Relaxed structures from a DFT study of these cases:
- an O vacancy with 2 N in place of 2 O beside it near the interface of Al2SiO5 on GaN(0001)
- an O vacancy near the interface of Al2SiO5 on GaN(0001)

They can include metastable forms and reference structures, such as a clean host or a free molecule. Learned potentials proposed many of the starting structures, and made any amorphous part.

A periodic cell (Al30Ga75H4N77O73Si15, charge +1, net moment 1 μB), relaxed in r2SCAN:
274
Lattice="11.4785 0 0 -0.4415 11.47 0 0.5053 -0.5656 23.5528" pbc="T T T"
N 3.576 0.941 0.032
N 7.225 8.614 0.046
N 0.986 10.157 0.034
N 0.456 1.683 0.065
N 2.679 3.985 0.086
N 8.056 5.567 0.078
N 10.272 7.864 0.064
N 9.372 10.885 0.078
Ga 8.45 0.739 0.491
Ga 5.376 1.502 0.494
Ga 7.559 3.745 0.547
Ga 3.625 7.552 0.533
Ga 10.67 3.022 0.648
Ga 4.491 4.537 0.582
Ga 1.408 5.32 0.636
Ga 9.859 6.024 0.618
Ga 6.678 6.838 0.628
Ga 5.842 9.849 0.563
Ga 2.805 10.575 0.597
Ga 2.234 2.212 0.693
Ga 0.579 8.349 0.655
Ga 8.925 9.095 0.727
Ga -0.341 11.395 0.72
N 8.466 0.695 2.477
N 5.395 1.451 2.476
N 7.592 3.745 2.514
N 3.613 7.569 2.531
N 5.844 9.887 2.53
N 2.288 2.2 2.618
N 10.681 2.987 2.595
N 4.505 4.506 2.551
N 1.422 5.303 2.588
N 9.818 6.047 2.574
N 6.716 6.815 2.584
N 0.557 8.341 2.589
N 8.941 9.105 2.643
N 2.753 10.625 2.558
N -0.351 11.385 2.638
Ga 6.713 0.193 3.171
Ga 3.643 0.932 3.195
Ga 8.903 2.472 3.176
Ga 5.828 3.234 3.162
Ga 2.748 4.005 3.198
Ga 11.136 4.774 3.217
Ga 8.039 5.529 3.184
Ga 4.94 6.293 3.175
Ga 1.881 7.07 3.232
Ga 10.27 7.822 3.234
Ga 7.151 8.597 3.209
Ga 4.077 9.346 3.177
Ga 1 10.122 3.237
Ga 9.344 10.904 3.225
Ga 0.523 1.708 3.25
N 6.724 0.18 5.139
N 8.922 2.459 5.137
N 5.837 3.228 5.125
N 8.048 5.519 5.145
N 4.949 6.285 5.137
N 4.076 9.348 5.145
N 3.638 0.93 5.158
N 0.538 1.694 5.2
N 2.749 3.988 5.16
N 11.142 4.757 5.167
N 1.871 7.06 5.18
N 10.269 7.825 5.184
N 7.158 8.589 5.166
N 0.991 10.119 5.188
N 9.364 10.888 5.175
Ga 11.573 -0.094 5.827
Ga 8.485 0.687 5.802
Ga 5.399 1.455 5.783
Ga 2.316 2.205 5.806
Ga 10.684 2.973 5.79
Ga 7.599 3.732 5.773
Ga 4.518 4.504 5.779
Ga 1.433 5.268 5.79
Ga 9.814 6.032 5.783
Ga 6.712 6.792 5.77
Ga 3.647 7.563 5.791
Ga 0.558 8.337 5.824
Ga 8.927 9.096 5.796
Ga 5.833 9.864 5.791
Ga 2.761 10.618 5.814
N 5.398 1.458 7.739
N 10.695 2.963 7.748
N 7.607 3.719 7.734
N 4.521 4.497 7.742
N 1.439 5.261 7.743
N 9.828 6.025 7.735
N 6.713 6.778 7.726
N 3.653 7.548 7.741
N 11.57 -0.112 7.798
N 8.505 0.676 7.762
N 2.316 2.191 7.779
N 0.575 8.343 7.782
N 8.938 9.08 7.757
N 5.835 9.857 7.755
N 2.759 10.61 7.785
Ga 8.049 5.51 8.333
Ga 6.724 0.187 8.352
Ga 3.659 0.917 8.408
Ga 0.532 1.682 8.377
Ga 8.933 2.465 8.395
Ga 5.843 3.237 8.395
Ga 2.762 3.993 8.378
Ga 11.154 4.746 8.351
Ga 4.954 6.272 8.403
Ga 1.899 7.043 8.38
Ga 10.282 7.81 8.364
Ga 7.163 8.557 8.356
Ga 4.072 9.312 8.414
Ga 9.355 10.85 8.432
Ga 1.001 10.124 8.456
N 6.725 0.206 10.289
N 0.525 1.666 10.344
N 11.165 4.731 10.312
N 8.069 5.517 10.273
N 1.913 7.029 10.319
N 10.326 7.789 10.312
N 7.152 8.533 10.302
N 3.671 0.911 10.388
N 8.953 2.461 10.371
N 5.838 3.246 10.366
N 2.752 3.991 10.351
N 4.952 6.248 10.373
N 4.072 9.274 10.374
N 9.323 10.82 10.434
N 1.002 10.148 10.477
Ga 9.83 6.014 10.844
Ga 5.85 9.851 10.841
Ga 2.306 2.19 10.861
Ga 1.436 5.275 10.931
Ga 6.724 6.75 10.916
Ga 0.607 8.301 10.929
Ga 11.518 -0.091 11.022
Ga 8.454 0.688 10.977
Ga 5.437 1.453 10.978
Ga 10.716 2.969 10.953
Ga 7.618 3.759 11.03
Ga 4.506 4.496 11.028
Ga 8.917 8.976 11.008
Ga 3.646 7.501 11.119
Ga 2.833 10.586 11.087
H 8.948 8.487 12.468
O 6.006 10.24 12.582
O 2.26 2.113 12.731
O 9.769 5.634 12.718
O 1.037 8.165 12.739
O 1.169 5.413 12.838
O 6.818 6.373 12.751
O 11.185 0.335 12.893
O 8.382 0.979 12.876
O 5.488 1.736 12.892
O 11.103 3.1 12.858
O 4.207 4.162 12.905
O 3.579 7.043 12.911
O 3.343 10.508 12.854
Al 11.136 4.763 13.444
Al 0.664 1.768 13.504
Al 3.869 2.269 13.582
Al 8.216 5.564 13.574
Al 7.006 1.569 13.846
Al 2.121 6.622 13.757
Al 9.653 0.123 13.862
O 8.21 10.067 13.949
Si 6.558 10.084 14.027
Si 0.602 8.789 14.167
Si 4.266 4.805 14.428
Al 6.344 7.091 14.375
O 10.54 9.014 14.351
Si 2.945 10.815 14.363
O 1.49 10.079 14.526
O 3.461 0.923 14.645
O 8.174 7.05 14.66
N 8.37 4.166 14.84
O 6.051 8.749 14.753
Al 8.927 8.652 14.814
O 6.631 -0.016 14.915
O 5.493 5.684 14.912
N 7.506 2.938 15.013
O 1.039 7.426 15.03
O 4.118 3.278 15.098
O 2.895 5.476 15.073
O 0.786 1.711 15.178
O 10.962 5.16 15.186
O 9.697 0.71 15.444
O 3.759 10.365 15.791
Si 9.569 4.617 15.988
Al 11.478 6.696 16.426
O 8.732 9.284 16.364
Al 5.771 -0.271 16.57
Al 1.214 1.003 16.636
O 5.557 1.64 16.602
Si 6.903 2.671 16.578
Al 3.865 2.393 16.668
O 10.03 3.298 16.864
Al 2.718 5.008 16.949
O 9.605 6.035 16.912
O 0.889 10.723 16.889
Al 9.561 1.338 16.998
O 1.657 3.54 17.003
O 2.875 1.066 17.276
O 11.195 8.218 17.267
Al 2.778 10.691 17.348
O 6.722 4.035 17.353
O 1.404 6.172 17.388
O 7.856 1.671 17.526
O 6.669 6.815 17.63
O 6.604 10.22 17.605
O 4.041 3.878 17.677
O 3.848 6.601 17.655
Al 11.627 3.296 17.761
Si 8.208 9.736 17.765
O 11.354 1.428 17.915
Si 0.459 9.477 17.871
O 2.092 9.072 18.081
O 4.337 10.943 18.144
O 9.426 -0.262 18.2
Al 8.362 6.733 18.19
Si 5.292 6.933 18.448
Al 2.376 7.325 18.399
Al 5.544 4.113 18.634
O 8.414 8.462 18.747
O 5.003 8.374 19.139
Al 5.516 10.107 19.148
O 11.286 10.177 19.142
O 11.23 4.202 19.173
Al 10.804 0.137 19.255
O 8.75 5.374 19.305
Al 7.526 1.745 19.391
O 9.116 2.612 19.52
O 5.364 5.646 19.515
O 6.133 2.774 19.607
Si 9.692 4.167 19.716
O 7.156 0.05 19.903
O 2.052 6.995 20.015
O 10.666 0.916 20.886
O 5.357 10.044 21.029
O 1.707 -0.344 21.287
O 7.609 1.948 21.341
O 1.377 2.6 21.311
O 10.089 3.869 21.329
O 2.324 4.749 21.289
O 9.382 7.311 21.296
O 6.335 7.525 21.326
O 2.916 9.09 21.341
O 8.048 9.851 21.337
O 4.569 2.588 21.419
O 0.215 8.677 21.45
Al 9.403 2.168 21.516
Si 6.193 2.919 21.532
O 6.627 4.469 21.453
Al 5.641 5.905 21.492
O 0.302 6.062 21.474
Si 2.391 6.382 21.469
O 4.028 6.727 21.476
Al 4.589 8.485 21.548
Si 6.765 10.805 21.457
Al 0.441 4.263 21.592
Al 7.919 8.138 21.704
Al 0.804 1.019 21.766
Al 3.022 3.223 21.794
Si 1.504 9.623 21.809
Si 10.866 7.343 21.862
H 4.03 0.379 22.564
H 8.536 5.019 22.611
H 9.884 10.235 22.612
N 7.171 -0.334 23.237
N 9.451 1.948 23.415
N 6.295 2.706 23.418
N 2.307 6.543 23.363
N 11.681 4.193 23.523
N 5.46 5.735 23.514
N 4.619 8.763 23.493

A periodic cell (Al30Ga75H4N77O73Si15, charge +2), relaxed in r2SCAN:
274
Lattice="11.4785 0 0 -0.4415 11.47 0 0.5053 -0.5656 23.5528" pbc="T T T"
N 3.586 0.95 0.036
N 1 10.163 0.032
N 0.463 1.691 0.071
N 2.7 3.989 0.069
N 8.061 5.579 0.102
N 10.282 7.872 0.06
N 7.238 8.643 0.05
N 9.381 10.893 0.089
Ga 8.454 0.742 0.509
Ga 5.384 1.513 0.503
Ga 3.645 7.566 0.514
Ga 10.674 3.034 0.64
Ga 7.564 3.755 0.566
Ga 4.502 4.55 0.578
Ga 1.415 5.317 0.611
Ga 9.877 6.022 0.602
Ga 6.695 6.86 0.63
Ga 0.591 8.351 0.642
Ga 5.852 9.875 0.558
Ga 2.816 10.58 0.591
Ga 2.242 2.22 0.685
Ga 8.941 9.1 0.732
Ga -0.331 11.399 0.718
N 8.465 0.683 2.498
N 5.391 1.445 2.49
N 7.588 3.736 2.534
N 3.613 7.559 2.522
N 5.842 9.879 2.535
N 2.285 2.192 2.615
N 10.677 2.978 2.597
N 4.504 4.498 2.553
N 1.421 5.291 2.576
N 9.82 6.035 2.573
N 6.717 6.809 2.592
N 0.558 8.327 2.584
N 2.751 10.613 2.558
N -0.352 11.373 2.64
N 8.943 9.093 2.651
Ga 6.707 0.18 3.174
Ga 3.634 0.919 3.188
Ga 0.518 1.696 3.242
Ga 8.902 2.461 3.18
Ga 5.823 3.225 3.167
Ga 2.742 3.995 3.188
Ga 11.137 4.762 3.208
Ga 8.042 5.52 3.182
Ga 4.939 6.286 3.165
Ga 1.88 7.056 3.221
Ga 10.271 7.807 3.229
Ga 7.151 8.591 3.208
Ga 4.075 9.333 3.17
Ga 0.996 10.105 3.231
Ga 9.346 10.889 3.228
N 6.708 0.149 5.149
N 5.823 3.202 5.145
N 4.937 6.258 5.134
N 4.062 9.317 5.147
N 3.617 0.9 5.157
N 0.521 1.662 5.202
N 8.909 2.432 5.156
N 2.732 3.96 5.159
N 11.131 4.729 5.168
N 8.04 5.488 5.161
N 1.858 7.032 5.181
N 10.258 7.796 5.19
N 7.149 8.561 5.173
N 0.972 10.087 5.189
N 9.352 10.854 5.184
Ga 11.558 -0.128 5.828
Ga 8.472 0.649 5.792
Ga 5.374 1.418 5.769
Ga 2.296 2.175 5.797
Ga 10.677 2.947 5.783
Ga 7.586 3.703 5.775
Ga 4.495 4.482 5.767
Ga 1.418 5.24 5.788
Ga 9.81 6.006 5.778
Ga 6.696 6.764 5.758
Ga 3.633 7.53 5.787
Ga 0.545 8.307 5.827
Ga 8.917 9.062 5.804
Ga 5.817 9.827 5.787
Ga 2.74 10.582 5.802
N 5.355 1.4 7.735
N 4.484 4.459 7.742
N 1.411 5.216 7.75
N 9.816 5.985 7.744
N 6.689 6.727 7.724
N 3.637 7.493 7.744
N 11.535 -0.162 7.811
N 8.481 0.618 7.763
N 2.281 2.144 7.779
N 10.677 2.923 7.755
N 7.585 3.67 7.787
N 0.551 8.296 7.798
N 8.915 9.027 7.78
N 5.811 9.802 7.761
N 2.721 10.553 7.777
Ga 6.694 0.135 8.33
Ga 5.774 3.177 8.338
Ga 8.043 5.497 8.301
Ga 3.606 0.853 8.393
Ga 0.502 1.629 8.38
Ga 8.938 2.384 8.357
Ga 2.726 3.942 8.376
Ga 11.133 4.704 8.365
Ga 4.939 6.224 8.414
Ga 1.881 6.995 8.38
Ga 10.264 7.763 8.389
Ga 7.138 8.498 8.36
Ga 4.036 9.262 8.4
Ga 0.969 10.077 8.468
Ga 9.324 10.794 8.451
N 6.673 0.147 10.263
N 11.139 4.677 10.339
N 8.065 5.456 10.287
N 1.9 6.97 10.319
N 7.114 8.432 10.314
N 3.594 0.83 10.371
N 0.46 1.603 10.35
N 8.927 2.383 10.406
N 5.782 3.175 10.362
N 2.719 3.917 10.352
N 4.953 6.173 10.399
N 10.294 7.722 10.355
N 4.029 9.213 10.361
N 0.95 10.093 10.503
N 9.255 10.764 10.474
Ga 7.574 3.674 10.581
Ga 5.809 9.774 10.786
Ga 5.35 1.359 10.925
Ga 2.242 2.117 10.859
Ga 1.423 5.221 10.935
Ga 9.82 5.95 10.912
Ga 0.59 8.238 10.941
Ga 8.365 0.615 11.027
Ga 10.699 2.921 10.991
Ga 6.715 6.655 10.99
Ga 8.869 8.907 11.035
Ga 11.455 -0.148 11.055
Ga 4.452 4.437 11.05
Ga 3.635 7.443 11.116
Ga 2.789 10.506 11.117
H 8.816 8.371 12.479
O 6.04 10.201 12.511
O 2.144 2.027 12.721
O 1.088 8.096 12.736
O 5.284 1.58 12.802
O 1.203 5.37 12.842
O 9.749 5.491 12.792
O 6.918 6.097 12.816
O 11.044 0.311 12.925
O 8.167 0.978 12.945
O 11.062 3.059 12.895
O 4.154 4.061 12.908
O 3.636 6.957 12.901
O 3.309 10.304 12.884
Al 11.2 4.713 13.488
Al 0.575 1.701 13.563
Al 3.725 2.169 13.58
Al 8.334 5.539 13.836
Al 2.164 6.598 13.756
Al 9.495 0.149 13.886
Al 6.631 1.19 13.875
Si 6.512 9.866 13.953
O 8.169 9.995 13.967
Si 0.591 8.716 14.15
O 10.509 8.755 14.278
Si 4.203 4.684 14.439
Al 6.291 6.894 14.356
Si 2.871 10.694 14.371
O 1.355 10.077 14.511
O 3.372 0.796 14.596
O 5.932 8.541 14.599
O 8.111 7.045 14.766
O 6.491 -0.325 14.872
O 5.492 5.476 14.926
Al 8.924 8.62 14.877
O 1.151 7.435 15.044
O 3.892 3.185 15.088
O 2.907 5.471 15.095
O 0.766 1.77 15.233
N 8.488 4.209 15.207
O 11.098 5.212 15.204
O 9.632 0.852 15.411
N 6.412 2.266 15.356
O 3.681 10.264 15.805
Si 9.804 4.74 16.137
Si 7.447 3.254 16.288
O 5.6 1.504 16.402
O 8.837 9.414 16.36
Al 5.761 -0.397 16.53
Al 0.125 6.8 16.456
Al 1.325 1.151 16.694
Al 4.021 2.418 16.698
O 0.958 10.845 16.94
Al 9.685 1.418 17.002
O 10.262 3.47 17.047
Al 2.787 5.044 16.992
O 9.791 6.187 16.973
O 1.735 3.57 17.175
O 11.285 8.343 17.202
O 2.993 1.136 17.297
O 6.835 4.283 17.319
O 8.054 2.046 17.378
O 1.483 6.229 17.435
Al 2.802 10.742 17.365
O 4.181 3.94 17.611
O 6.645 10.222 17.574
O 3.921 6.668 17.683
O 6.758 6.959 17.68
Si 8.265 9.823 17.76
Si 0.508 9.575 17.887
O 11.429 1.483 17.99
Al 0.279 3.348 18.01
O 2.126 9.149 18.14
O 4.387 10.967 18.11
O 9.431 -0.132 18.185
Al 8.456 6.834 18.239
Al 2.451 7.399 18.441
Si 5.364 7.007 18.48
Al 5.667 4.188 18.585
O 8.526 8.569 18.748
O 11.261 10.219 19.141
Al 7.567 1.812 19.237
O 5.033 8.439 19.186
Al 5.567 10.176 19.155
Al 10.814 0.194 19.287
O 8.845 5.425 19.295
O 6.186 2.813 19.523
O 11.324 4.187 19.465
O 5.45 5.697 19.511
O 9.139 2.649 19.579
O 7.188 0.103 19.806
Si 9.697 4.2 19.822
O 2.076 7.029 20.04
O 10.67 0.949 20.917
O 5.388 10.14 21.029
O 1.711 -0.33 21.284
O 7.58 1.886 21.346
O 1.413 2.6 21.292
O 2.352 4.765 21.267
O 9.389 7.384 21.288
O 6.37 7.57 21.322
O 2.952 9.137 21.336
O 8.06 9.942 21.328
O 4.602 2.6 21.378
O 9.994 3.902 21.436
O 6.663 4.465 21.439
O 0.244 8.688 21.444
Si 6.791 10.927 21.437
Al 9.374 2.171 21.547
Si 6.215 2.919 21.541
Al 0.438 4.276 21.506
Al 5.693 5.93 21.486
O 0.279 6.071 21.464
Si 2.446 6.393 21.474
O 4.075 6.754 21.467
Al 4.63 8.535 21.52
Al 7.937 8.223 21.714
Al 0.82 1.035 21.776
Al 3.05 3.234 21.774
Si 1.526 9.639 21.805
Si 10.876 7.363 21.854
H 4.047 0.382 22.567
H 8.543 5.012 22.635
H 9.888 10.252 22.622
N 7.182 -0.308 23.252
N 2.329 6.549 23.35
N 9.444 1.95 23.44
N 6.303 2.719 23.423
N 11.695 4.194 23.494
N 5.485 5.746 23.506
N 4.638 8.78 23.482

A periodic cell (Al30Ga75H4N77O73Si15, charge +2), relaxed in r2SCAN:
274
Lattice="11.4785 0 0 -0.4415 11.47 0 0.5053 -0.5656 23.5528" pbc="T T T"
N 3.577 0.94 0.039
N 0.986 10.156 0.04
N 0.457 1.682 0.074
N 2.682 3.984 0.092
N 8.057 5.566 0.089
N 10.272 7.862 0.071
N 7.226 8.613 0.055
N 9.373 10.884 0.086
Ga 8.451 0.738 0.496
Ga 5.378 1.501 0.499
Ga 3.625 7.551 0.536
Ga 7.56 3.744 0.556
Ga 4.492 4.536 0.587
Ga 1.409 5.319 0.639
Ga 9.86 6.022 0.623
Ga 6.68 6.837 0.635
Ga 5.842 9.847 0.567
Ga 2.804 10.574 0.599
Ga 2.236 2.21 0.696
Ga 10.671 3.021 0.654
Ga 0.579 8.348 0.658
Ga 8.926 9.093 0.731
Ga -0.34 11.393 0.724
N 8.468 0.693 2.488
N 5.396 1.449 2.486
N 7.594 3.743 2.528
N 3.614 7.566 2.539
N 5.845 9.883 2.537
N 2.29 2.197 2.623
N 10.682 2.984 2.606
N 4.507 4.502 2.561
N 1.423 5.3 2.594
N 9.818 6.044 2.584
N 6.718 6.811 2.596
N 0.558 8.338 2.596
N 8.942 9.102 2.65
N 2.754 10.621 2.564
N -0.349 11.381 2.644
Ga 6.714 0.188 3.17
Ga 3.643 0.927 3.194
Ga 0.526 1.703 3.249
Ga 8.905 2.469 3.181
Ga 5.83 3.231 3.166
Ga 2.748 4.001 3.196
Ga 11.139 4.771 3.216
Ga 8.041 5.526 3.189
Ga 4.941 6.292 3.174
Ga 1.882 7.068 3.234
Ga 10.272 7.82 3.235
Ga 7.153 8.595 3.209
Ga 4.078 9.343 3.178
Ga 1.001 10.118 3.238
Ga 9.348 10.899 3.226
N 6.725 0.173 5.144
N 5.839 3.224 5.143
N 4.949 6.283 5.142
N 3.638 0.924 5.161
N 0.543 1.686 5.205
N 8.924 2.455 5.155
N 2.749 3.982 5.165
N 11.146 4.753 5.172
N 8.05 5.513 5.165
N 1.873 7.057 5.187
N 10.272 7.822 5.191
N 7.161 8.586 5.172
N 4.077 9.344 5.152
N 0.993 10.114 5.194
N 9.368 10.88 5.18
Ga 11.577 -0.102 5.827
Ga 8.488 0.672 5.791
Ga 5.396 1.443 5.772
Ga 2.319 2.199 5.804
Ga 10.696 2.969 5.779
Ga 7.6 3.727 5.776
Ga 4.513 4.505 5.77
Ga 1.436 5.265 5.789
Ga 9.824 6.031 5.776
Ga 6.708 6.793 5.763
Ga 3.647 7.56 5.792
Ga 0.561 8.334 5.825
Ga 8.929 9.089 5.799
Ga 5.833 9.857 5.792
Ga 2.761 10.611 5.814
N 5.393 1.44 7.736
N 10.712 2.957 7.746
N 4.512 4.499 7.743
N 1.44 5.257 7.747
N 9.839 6.024 7.738
N 6.709 6.78 7.73
N 3.657 7.542 7.748
N 11.571 -0.12 7.805
N 8.509 0.655 7.759
N 2.322 2.184 7.785
N 7.609 3.712 7.784
N 0.578 8.338 7.79
N 8.938 9.07 7.768
N 5.836 9.851 7.762
N 2.76 10.601 7.79
Ga 6.726 0.178 8.347
Ga 8.969 2.425 8.341
Ga 5.8 3.216 8.345
Ga 11.162 4.741 8.349
Ga 8.062 5.544 8.289
Ga 3.655 0.902 8.412
Ga 0.544 1.669 8.377
Ga 2.755 3.987 8.379
Ga 4.954 6.27 8.409
Ga 1.902 7.038 8.383
Ga 10.29 7.811 8.37
Ga 7.163 8.557 8.364
Ga 4.072 9.306 8.417
Ga 9.362 10.835 8.438
Ga 1.004 10.117 8.461
N 6.729 0.205 10.282
N 0.527 1.657 10.346
N 11.17 4.724 10.313
N 8.079 5.523 10.276
N 1.917 7.022 10.323
N 10.326 7.783 10.325
N 7.152 8.518 10.319
N 3.675 0.901 10.397
N 8.971 2.441 10.372
N 5.82 3.232 10.368
N 2.756 3.983 10.355
N 4.962 6.24 10.387
N 4.075 9.267 10.379
N 9.323 10.815 10.447
N 1.004 10.141 10.486
Ga 7.616 3.731 10.554
Ga 5.849 9.845 10.844
Ga 2.309 2.182 10.866
Ga 1.443 5.271 10.938
Ga 9.853 6.011 10.854
Ga 6.722 6.745 10.947
Ga 0.614 8.296 10.939
Ga 11.521 -0.099 11.034
Ga 8.445 0.662 10.999
Ga 5.435 1.422 10.998
Ga 10.741 2.965 10.961
Ga 4.491 4.504 11.049
Ga 8.919 8.97 11.025
Ga 3.645 7.499 11.127
Ga 2.834 10.573 11.102
H 8.924 8.466 12.482
O 6.036 10.311 12.565
O 2.265 2.118 12.733
O 9.758 5.592 12.716
O 1.051 8.156 12.746
O 1.168 5.41 12.84
O 6.857 6.295 12.774
O 11.183 0.34 12.899
O 8.381 1.026 12.882
O 5.505 1.757 12.894
O 11.108 3.088 12.859
O 4.215 4.161 12.915
O 3.588 7.026 12.914
O 3.364 10.472 12.862
Al 0.676 1.762 13.513
Al 11.146 4.746 13.455
Al 3.871 2.269 13.592
Al 8.278 5.65 13.669
Al 2.122 6.621 13.764
Al 9.652 0.157 13.872
Al 6.996 1.551 13.885
O 8.212 10.094 13.945
Si 6.558 10.098 14.016
Si 0.608 8.787 14.172
O 10.543 9.018 14.332
Si 4.26 4.804 14.444
Al 6.324 7.089 14.378
Si 2.956 10.8 14.368
O 1.495 10.077 14.527
O 3.471 0.909 14.626
O 8.163 7.113 14.693
O 6.026 8.754 14.697
N 8.389 4.169 14.834
Al 8.938 8.705 14.838
O 6.627 -0.016 14.924
O 5.483 5.688 14.927
N 7.479 2.966 15.007
O 1.035 7.423 15.034
O 4.107 3.276 15.106
O 2.889 5.479 15.079
O 0.792 1.717 15.185
O 10.956 5.159 15.185
O 9.684 0.748 15.451
O 3.764 10.363 15.801
Si 9.58 4.61 16.007
Al 11.48 6.703 16.44
O 8.743 9.358 16.371
Al 5.766 -0.26 16.59
Al 1.215 1.008 16.646
O 5.556 1.653 16.601
Si 6.9 2.687 16.585
Al 3.862 2.411 16.692
O 10.04 3.3 16.883
O 9.605 6.036 16.913
O 0.889 10.728 16.89
Al 9.563 1.344 17.022
O 1.666 3.547 17.02
Al 2.722 5.022 16.97
O 2.879 1.071 17.273
O 11.185 8.232 17.255
O 6.729 4.053 17.358
O 1.402 6.182 17.4
Al 2.776 10.694 17.356
O 7.853 1.683 17.526
O 6.668 6.827 17.63
O 6.598 10.23 17.615
O 4.05 3.894 17.688
O 3.846 6.605 17.661
Al 11.639 3.298 17.787
Si 8.205 9.76 17.783
O 11.362 1.432 17.927
Si 0.453 9.483 17.872
O 2.085 9.077 18.085
O 9.418 -0.237 18.225
Al 8.359 6.737 18.201
O 4.332 10.954 18.155
Al 2.378 7.335 18.412
Si 5.291 6.942 18.453
Al 5.555 4.125 18.648
O 8.418 8.47 18.74
O 4.997 8.382 19.141
O 11.277 10.177 19.142
O 11.233 4.207 19.192
Al 5.508 10.116 19.162
Al 10.807 0.143 19.274
O 8.75 5.376 19.308
Al 7.527 1.747 19.4
O 9.12 2.613 19.522
O 5.371 5.658 19.522
O 6.136 2.777 19.608
Si 9.691 4.169 19.728
O 7.152 0.054 19.912
O 2.053 6.997 20.025
O 10.666 0.92 20.901
O 5.356 10.047 21.04
O 1.702 -0.345 21.29
O 7.611 1.953 21.347
O 1.379 2.6 21.317
O 10.083 3.871 21.34
O 2.325 4.748 21.295
O 9.381 7.31 21.301
O 6.333 7.529 21.333
O 2.916 9.094 21.348
O 8.047 9.851 21.342
O 4.572 2.585 21.426
Al 9.403 2.169 21.529
Si 6.194 2.921 21.54
O 6.624 4.471 21.458
Al 5.641 5.909 21.5
O 0.305 6.062 21.483
Si 2.39 6.381 21.478
O 4.028 6.728 21.486
O 0.214 8.677 21.455
Si 6.765 10.805 21.465
Al 0.442 4.262 21.595
Al 4.588 8.486 21.557
Al 7.919 8.139 21.713
Al 0.806 1.02 21.776
Al 3.025 3.222 21.799
Si 1.502 9.623 21.814
Si 10.865 7.342 21.867
H 4.034 0.378 22.571
H 8.537 5.016 22.622
H 9.885 10.235 22.62
N 7.172 -0.335 23.246
N 9.451 1.948 23.428
N 6.297 2.706 23.428
N 2.308 6.541 23.371
N 11.681 4.191 23.531
N 5.462 5.734 23.524
N 4.619 8.762 23.502
